Simulation summary

r2SCAN meta-GGA run on monoclinic ZnInGaSnN₄ in #6 finished: energy of mixing ΔE_mix (reference states: ZnGa₂SnN₄ and ZnIn₂SnN₄, both in space group Pmm2) = 6.296 meV atom⁻¹